Computed values

Formula, Space group, Case, Theory, Remark, Formation energy with Fermi level in mid gap [eV]
LiHo3Ge2O8F2, "C2/c, No. 15", "H at an interstitial site (H_i), in the growth environment that most promotes this defect", r2SCAN with HSE06 band edges, -, 0.57
Cu6Zn3As4S12, R3, "Co on Zn's site, in the growth that favours it most", r2SCAN with HSE06 band edges, further charges may be stable, 0.22